{"compound": "S_C with added H near the interface of SiO2 on the 4H polytype of SiC, (11-20) face", "system": "2.2 Å into the 4H-SiC from interface 1", "method": "HISS", "remark": "one site in one model; shallow levels aren't counted; includes a wider rearrangement of the stack", "stable charge state at the VBM of 4H-SiC [e]": 2, "lowest-formation-energy charge state at the 4H-SiC conduction band minimum [e]": -1}